We ran HISS on Ga on Si's site near the interface of SiO2 on the polar faces of Al0.25Ga0.75N (6.0 Å into the amorphous SiO2 from interface 1, the metal face, (0001), of Al0.25Ga0.75N against SiO2, at a site bonded to 4 O) (remark: one site in one model; shallow levels aren't counted; includes a wider rearrangement of the stack) and found that its lowest-energy charge state with the Fermi level at the Al0.25Ga0.75N valence band edge is 1 e and its thermodynamically stable charge state at EF = E_CBM in Al0.25Ga0.75N is -1 e. When an Al vacancy near the Si3N4/Al0.25Ga0.75N interface, polar faces of Al0.25Ga0.75N (Al0.25Ga0.75N side of interface 2, the N-face (000-1) of Al0.25Ga0.75N facing Si3N4, 3.9 Å in, 4 N neighbours) is calculated with TASK (remark: one site in one model; shallow levels aren't counted; a nearby site is lower; a lower state of another sort isn't counted; the defect moves or rebonds away from this site), the lowest-energy charge state with the Fermi level at the Al0.25Ga0.75N valence band edge is 3 e and the thermodynamically stable charge state at EF = E_CBM in Al0.25Ga0.75N is -3 e.